LAK on r2SCAN geometries gives an O atom (bonded to 2 In, 1 Ga and 1 Zn; 3.33 Å from the defect) at interstitial H (charge -1; as H on metal; nearest metals Ga at 1.7 Å, Zn at 1.7 Å, Zn at 2.8 Å, Ga at 3.1 Å and Zn at 3.2 Å) in InGaZnO4 with an amorphous structure (remark: such values missed their lab check; a learned potential made the glass; usually not the lowest form at this charge) a ¹⁷O quadrupolar coupling constant C_Q of 2.20 MHz.